Simulation summary

Task: estimate the LC-ωPBE-D3(BJ)/SMD//B3LYP-D4 result for the aqueous cleavage of the Si-Si bond of Si(BH3⁻)(SiH3)(OH)-SiH3 (a cluster model of silicon with boron) by HF (direct mechanism with no adduct intermediate, 3 additional explicit waters, etchant concentration 1 mol/L) (remark: this method missed its lab check).
Answer: ΔG‡ at 25 °C (maximum rise in G from the reactants or any prior minimum) 117.0 kJ/mol and common logarithm of the transition-state theory (TST) rate per bond per second in 1 molar etchant at 25 °C -7.7

Task: estimate the r2SCAN-D4/SMD//B3LYP-D4 result for the aqueous cleavage of the Si-O bond of Si(OSiH3)(OH)2-OSiH3 (a cluster model of SiO2) by H2F3⁻ (3 further explicit waters, etchant at 1 mol/L, associative path) (remark: this method missed its lab check).
Answer: ΔG‡ at 25 °C (maximum rise in G from the reactants or any prior minimum) 41.5 kJ/mol and common logarithm of the transition-state theory (TST) rate per bond per second in 1 molar etchant at 25 °C 5.5

Q: What does DLPNO-CCSD(T)/CBS//B3LYP-D4 plus ωB97M-V/SMD solvation give for the breaking of the Si-N bond by HF₂⁻(aq) in SiN_x modeled as the cluster Si(NH₂)F₂-NHSiH₃ (extra explicit waters: 3, etchant: 1 M, mechanism: associative) (remark: this method missed its lab check; ωB97M-V's Si-N barriers are far below those from measured etch rates)?
A: The ΔG‡ at 25 °C (maximum rise in G from the reactants or any prior minimum) is 37.3 kJ/mol and the common logarithm of the transition-state theory (TST) rate per bond per second in 1 molar etchant at 25 °C is 6.3.

Task: estimate the ωB97M-V/C-PCM//B3LYP-D4 result for the aqueous cleavage of the Si-N bond of Si(NH2)3-N(CH3)2 (a cluster model of SiCN) by H3PO4 (3 further explicit waters, etchant at 1 mol/L, associative path) (remark: this method missed its lab check; probably overstates the barrier, as another protonated group would leave first; ωB97M-V's Si-N barriers are far below those from measured etch rates).
Answer: ΔG‡ at 25 °C (maximum rise in G from the reactants or any prior minimum) 47.5 kJ/mol and common logarithm of the transition-state theory (TST) rate per bond per second in 1 molar etchant at 25 °C 4.5

Task: estimate the ωB97M-V/SMD//B3LYP-D4 result for the aqueous cleavage of the Si-H bond of Si(SiH3)(NH2)(OH)-H (a cluster model of silicon with nitrogen) by HF (3 extra explicit H2O, [etchant] = 1 M, associative alternative to the lowest pathway found) (remark: this method missed its lab check).
Answer: ΔG‡ at 25 °C (maximum rise in G from the reactants or any prior minimum) 105.1 kJ/mol

Task: estimate the r2SCAN-D4/SMD//B3LYP-D4 result for H₃O⁺-assisted cleavage of the W–O bond by HF in water for the WO₂(OH)-OWO₂OH cluster model of WO₃ (pathway via initial coordination of the entering group to the metal, an alternative to the lowest one located, 3 additional explicit waters, preassembled etchant at 1 mol/L) (remark: this method missed its lab check; the metal has fewer neighbors than in many solids, so may react far more easily than its film; the metal may hold too few waters; ωB97M-V's barriers on metals are below measured ones; forms with a further bridge, which can be much lower, were left out).
Answer: ΔG‡ at 25 °C (maximum rise in G from the reactants or any prior minimum) 52.8 kJ/mol

Q: What does PBE0-D3(BJ)/SMD//B3LYP-D4 give for the aqueous cleavage of the B-O bond of B(OH)2-OPO(OH)2 (a cluster model of borophosphosilicate glass) by HF (extra explicit waters: 3, etchant: 1 M, mechanism: associative) (remark: this method missed its lab check)?
A: The ΔG‡ at 25 °C (maximum rise in G from the reactants or any prior minimum) is 33.4 kJ/mol and the common logarithm of the transition-state theory (TST) rate per bond per second in 1 molar etchant at 25 °C is 6.9.

Task: estimate the PBE0-D3(BJ)/SMD//B3LYP-D4 result for the aqueous SiH₃-SnH₃ + HF reaction (Si–Sn cleavage, SiGeSn cluster model) (extra explicit waters: 3, etchant: 1 M, mechanism: associative) (remark: this method missed its lab check; rough, as its top isn't a saddle).
Answer: ΔG‡ at 25 °C (maximum rise in G from the reactants or any prior minimum) 87.4 kJ/mol and common logarithm of the transition-state theory (TST) rate per bond per second in 1 molar etchant at 25 °C -2.5

Task: estimate the PBE0-D3(BJ)/SMD//B3LYP-D4 result for the aqueous cleavage of the Si-H bond of SiH(GeH3)F-H (a cluster model of SiGe) by HF2⁻ (3 further explicit waters, etchant at 1 mol/L, associative path) (remark: this method missed its lab check).
Answer: ΔG‡ at 25 °C (maximum rise in G from the reactants or any prior minimum) 58.0 kJ/mol and common logarithm of the transition-state theory (TST) rate per bond per second in 1 molar etchant at 25 °C 2.6

Task: estimate the ωB97M-V/SMD//B3LYP-D4 result for Si–H bond scission by HF(aq) in the Si(GeH₃)(OH)₂–H cluster model of SiGe (extra explicit waters: 3, etchant: 1 M, mechanism: associative) (remark: this method missed its lab check).
Answer: ΔG‡ at 25 °C (maximum rise in G from the reactants or any prior minimum) 68.7 kJ/mol, common logarithm of the transition-state theory (TST) rate per bond per second in 1 molar etchant at 25 °C 0.8 and dilute-limit log k at 25 °C (k = second-order Eyring rate constant per bond in M⁻¹ s⁻¹) 0.8

Q: What does r2SCAN-D4/SMD//B3LYP-D4 give for the aqueous cleavage of the Si-Si bond of SiH2-SiH2 in the ring SiH2(SiH2)3 (a cluster model of amorphous silicon) by F⁻ (3 further explicit waters, etchant at 1 mol/L, an alternative to the lowest path found, associative path) (remark: this method missed its lab check)?
A: The ΔG‡ at 25 °C (maximum rise in G from the reactants or any prior minimum) is 48.0 kJ/mol.

Q: What does LC-ωPBE-D3(BJ)/SMD//B3LYP-D4 give for the reaction in which H₂SO₅ oxidizes the Si-Si bond of the silicon model cluster Si(SiH₃)F₂-SiH₃ in water (3 extra explicit H2O, preassociated etchant at 1 mol/L, multistep oxidation) (remark: this method missed its lab check)?
A: The ΔG‡ at 25 °C (maximum rise in G from the reactants or any prior minimum) is 89.6 kJ/mol and the decadic logarithm of the Eyring–Polanyi rate per bond in s⁻¹ at 25 °C with the pre-formed etchant complex at 1 mol dm⁻³ is -2.9.

Task: estimate the DLPNO-CCSD(T)/CBS//B3LYP-D4 plus ωB97M-V/SMD solvation result for the aqueous cleavage of the Si-Si bond of Si(SiH3)F2-SiH3 (a cluster model of silicon) by HF (4 further explicit waters, etchant at 1 mol/L, associative path) (remark: this method missed its lab check).
Answer: ΔG‡ at 25 °C (maximum rise in G from the reactants or any prior minimum) 77.4 kJ/mol and common logarithm of the transition-state theory (TST) rate per bond per second in 1 molar etchant at 25 °C -0.8

Q: What does LC-ωPBE-D3(BJ)/SMD//B3LYP-D4 give for the aqueous reaction Si(NH₂)₃-NHSiH₃ + HF + H₃O⁺ (Si–N cleavage, silicon nitride cluster model) (associative route in 1 M pre-associated etchant with 3 extra explicit solvent waters, an alternative to the lowest-lying route located) (remark: this method missed its lab check; ωB97M-V's Si-N barriers are far below those from measured etch rates)?
A: The ΔG‡ at 25 °C (maximum rise in G from the reactants or any prior minimum) is 68.2 kJ/mol.

Q: What does r2SCAN-D4/SMD//B3LYP-D4 give for hydrolytic Si–N scission by the acid H₃O⁺(aq) in a Si(NH₂)₂F-NHSiH₃ cluster representing silicon nitride (1 further explicit water, etchant at 1 mol/L, associative path) (remark: this method missed its lab check; probably overstates the barrier, as another protonated group would leave first; with so few waters the separated reactants lie too high, so the etchant seems too reactive; ωB97M-V's Si-N barriers are far below those from measured etch rates)?
A: The ΔG‡ at 25 °C (maximum rise in G from the reactants or any prior minimum) is 66.1 kJ/mol and the common logarithm of the transition-state theory (TST) rate per bond per second in 1 molar etchant at 25 °C is 1.2.

Task: estimate the ωB97M-V/SMD//B3LYP-D4 result for the GeH₃-SiH₃ + CH3C(O)OOH reaction in water (Ge-Si bond oxidation, cluster model of SiGe) (microsolvated by 3 additional waters, 1 mol/L etchant, concerted oxidation) (remark: this method missed its lab check; ωB97M-V's barriers for Ge and SiGe are far above those from measured etch rates).
Answer: ΔG‡ at 25 °C (maximum rise in G from the reactants or any prior minimum) 113.8 kJ/mol, common logarithm of the transition-state theory (TST) rate per bond per second in 1 molar etchant at 25 °C -7.1 and dilute-limit log k at 25 °C (k = second-order Eyring rate constant per bond in M⁻¹ s⁻¹) -7.1